Computed values

| Crystal | Space group | Case | Method | Remark | N 1s core-level shift relative to the perfect crystal [eV] |
|---|---|---|---|---|---|
| h-BN | P63/mmc | C on B's site next to N on B's site, at the measured lattice, charge -1, atom: N with 2 N at 1.45 to 1.46 Å, part of the defect | PBEsol ΔSCF on r2SCAN geometries | such values missed their lab check | -1.82 |